Simulation summary

Within DFT (r2SCAN), YNi2Ge in P63/mmc is found to have a volume per atom of 16 A^3/atom. Within DFT (r2SCAN), Ca2YH7 in P3m1 is found to have a volume per atom of 11 A^3/atom.